DFT (PBEsol) predicts that Ni₂KSe₂ (I4/mmm, no. 139) has a theoretical density of 5.44 g/cm3 and an electronic density of states at the Fermi level N(E_F) of 1.03 per eV per atom.
DFT (r2SCAN) predicts that Be₄FeTi (P3̄m1, no. 164) has a theoretical density of 3.94 g/cm3, a cohesive energy of 4.30 eV per atom and an electronic density of states at the Fermi level N(E_F) of 0.34 per eV per atom.
DFT (r2SCAN) predicts that TiNiSi-type NiMnGe has a theoretical density of 7.83 g/cm3, a cohesive energy of 4.24 eV per atom and an electronic density of states at the Fermi level N(E_F) of 0.45 per eV per atom.
r2SCAN+rVV10 gives Pd₂CsF₅ (Imma, no. 74) a theoretical density of 5.49 g/cm3, an energy above the convex hull of competing phases of 7 meV atom⁻¹ and a cohesive energy of 3.66 eV per atom.
r2SCAN+rVV10 predicts that Sn₂MgF₆ (C2, no. 5) has a theoretical density of 4.63 g/cm3 and a cohesive energy of 4.43 eV per atom.
r2SCAN+U gives Ti₂KF₇ (C2/c, no. 15) a theoretical density of 2.80 g/cm3 and an energy above the convex hull of competing phases of 13 meV atom⁻¹.
DFT (PBE) predicts that SnPtMg₂ (F4̄3m, no. 216) has a theoretical density of 7.97 g/cm3, an energy above the convex hull of competing phases of 192 meV atom⁻¹, a cohesive energy of 3.28 eV per atom and an electronic density of states at the Fermi level N(E_F) of 0.362 per eV per atom.
DFT (r2SCAN) predicts that RuMgGe (P4/nmm, no. 129) has a theoretical density of 6.36 g/cm3, an energy above the convex hull of competing phases of -87 meV atom⁻¹, a cohesive energy of 4.33 eV per atom and an electronic density of states at the Fermi level N(E_F) of 0.31 per eV per atom.